Calculated properties

## tetragonal Y4RuCu3 intermetallic in P4/mmm, (110)-oriented surface, 7.2 Å thick film
PBEsol results
surface energy: 1.31 J/m²